DFT results

| compound | system | functional | net spin moment inside the atomic spheres of the SiCl at 9.72 fs [Bohr magnetons] | net spin moment inside the atomic spheres of the SiCl at 20.2 fs [Bohr magnetons] | net spin moment inside the atomic spheres of the SiCl at 33.86 fs [Bohr magnetons] | net spin moment inside the atomic spheres of the SiCl at 50.64 fs [Bohr magnetons] | net spin moment inside the atomic spheres of the SiCl at 69.3 fs [Bohr magnetons] | net spin moment inside the atomic spheres of the SiCl at 91.64 fs [Bohr magnetons] |
|---|---|---|---|---|---|---|---|---|
| Si(100)-(2×1), with one Cl on each dimer atom | recoil ejection of SiCl from the surface, kick along the outward normal to the group SiCl as a whole, which has 3 Si-Si bonds to the surface and whose Si lies 1.94 Å below the highest atom, 1.18 nm² cell at 0 K, one trajectory after a recoil of 9.525 eV | r2SCAN molecular dynamics | 0.00 | 0.00 | 0.00 | 0.00 | 0.00 | 0.00 |